Calculated properties

[SevenNet-0 (machine-learned potential)] monoclinic Hf3ZrN2 (#12), substitutional C impurity at the N site (next to 4 Hf and 2 Zr), substitution level 1/12: ΔE_sub = 1.49 eV
[DFT (PBEsol)] orthorhombic Ga6Al2As7Sb (#25), substitutional Se impurity at the As site (site 3 of 4), substitution level 1/14: ΔE_sub = 0.36 eV
[r2SCAN+D3(BJ)-ATM] monoclinic Ca3Pt7Zn2 (#12), substitutional Al impurity at the Zn site, substitution level 1/6: ΔE_sub = -0.96 eV
[MACE-MPA-0 (machine-learned potential)] Zr3CN (R3m), Ti substituting for Zr (next to 3 N), 1 in 21: ΔE_sub = 0.27 eV
[DFT (PBEsol)] Ga4NP2As (P-4m2), Sn substituting for P, 1 in 8: ΔE_sub = 2.03 eV
[r2SCAN+rVV10] rhombohedral In4Te2SeS (#160), substitutional As impurity at the Te site (site 1 of 2), substitution level 1/8: ΔE_sub = 1.20 eV
[MS1] rhombohedral InSbTe2 (#160), substitutional Bi impurity at the Te site (site 1 of 2), substitution level 1/14 (remark: doubtful): ΔE_sub = 0.45 eV
[MACE-MPA-0 (machine-learned potential)] tetragonal Au9CuIn2 (#123), substitutional Ga impurity at the Au site (site 4 of 4), substitution level 1/18: ΔE_sub = -0.21 eV
[r2SCAN+rVV10] trigonal TiPt2S5Se (#156), substitutional I impurity at the Se site, substitution level 1/4: ΔE_sub = 0.13 eV
[rVV10] monoclinic Ge4SSe3 (#4), substitutional Ga impurity at the Ge site (site 4 of 4), substitution level 1/16: ΔE_sub = 0.19 eV
[MS0] D022 niobium trialuminide, substitutional Mg impurity at the Nb site, substitution level 1/9 (remark: doubtful: it includes the strain energy of another functional's geometry): ΔE_sub = 2.64 eV
[HSE06 hybrid DFT] tetragonal RuSn2 (#140), substitutional Y impurity at the Ru site, substitution level 1/8: ΔE_sub = -0.10 eV
[PET-OMat-S+D3(BJ) (machine-learned potential)] monoclinic W2Mo2S7Te (#6), substitutional Br impurity at the Te site, substitution level 1/4: ΔE_sub = -0.19 eV
[HSE06 hybrid DFT] monoclinic Ag2HgGeS3Te (#8), substitutional Bi impurity at the Te site, substitution level 1/4: ΔE_sub = 1.18 eV
[r2SCAN meta-GGA] monoclinic AgBi2S3F (#11), substitutional P impurity at the S site (6-fold site), substitution level 1/12: ΔE_sub = 1.68 eV
[r2SCAN meta-GGA] Sr2Cu2Zn (C2/m), Au substituting for Cu, 1 in 14: ΔE_sub = -1.37 eV
[DFT (PBEsol)] tetragonal Y2Sn3Sb (#141), substitutional Ge impurity at the Sn site (12-fold site), substitution level 1/12: ΔE_sub = 0.07 eV
[r2SCAN meta-GGA] wurtzite-stannite CZGS (#31), substitutional B impurity at the Ge site, substitution level 1/4: ΔE_sub = 0.29 eV
[r2SCAN meta-GGA] Cu2HgSiSe4 (Pmn21), Te substituting for Hg, 1 in 4: ΔE_sub = 1.90 eV
[r2SCAN+rVV10] TiMo3Te8 (Cm), I substituting for Te (site 1 of 4), 1 in 16: ΔE_sub = -0.64 eV
[DFT-LDA] trigonal BaCaZn2Ga2 (#164), substitutional Tl impurity at the Ga site, substitution level 1/8 (remark: doubtful: it includes the strain energy of another functional's geometry): ΔE_sub = 0.26 eV
[DFT (PBEsol)] tetragonal LaYIn6 (#123), substitutional Zn impurity at the In site (next to 8 In, 2 La and 2 Y), substitution level 1/24: ΔE_sub = 0.49 eV
[DFT-LDA] monoclinic HfZr2TaSe8 (#12), substitutional Cl impurity at the Se site (site 4 of 4), substitution level 1/16 (remark: doubtful: it includes the strain energy of another functional's geometry): ΔE_sub = -1.03 eV
[r2SCAN+SOC] cinnabar-type mercuric telluride, substitutional Pt impurity at the Hg site, substitution level 1/12 (remark: doubtful: it includes the strain energy of another functional's geometry): ΔE_sub = 0.70 eV
[PET-MAD-S 1.6+D3(BJ) (machine-learned potential)] orthorhombic MgAuCuO4 (#74), substitutional Na impurity at the Mg site, substitution level 1/4 (remark: doubtful: it relaxed to a cell whose proportions differ from the given one's by over 8%): ΔE_sub = 3.19 eV
[r2SCAN-L] hexagonal Ti5Ge3 (#193), substitutional Ir impurity at the Ge site, substitution level 1/12 (remark: doubtful: it includes the strain energy of another functional's geometry): ΔE_sub = 0.39 eV
[SevenNet-0 (machine-learned potential)] tetragonal Cs2CaCl2I2 (#139), substitutional Se impurity at the I site, substitution level 1/10: ΔE_sub = 1.69 eV
[MACE-MPA-0 (machine-learned potential)] L12 TaCo3, substitutional Na impurity at the Co site, substitution level 1/24: ΔE_sub = 3.97 eV
[PET-OMat-S (machine-learned potential)] GeBi4Se7 (P-3m1), Br substituting for Se (site 1 of 4), 1 in 21 (remark: doubtful: it includes the strain energy of another functional's geometry): ΔE_sub = -0.24 eV
[DFT (PBEsol)] tetragonal SrCuSi3 (#107), substitutional As impurity at the Si site (5-fold site), substitution level 1/27: ΔE_sub = 0.07 eV
[SevenNet-0 (machine-learned potential)] rhombohedral BiAlO3 (#161), substitutional Te impurity at the Al site, substitution level 1/8: ΔE_sub = 7.68 eV
[r2SCAN meta-GGA] cubic TaRhCo4 (#216), substitutional Sc impurity at the Ta site, substitution level 1/4: ΔE_sub = -0.39 eV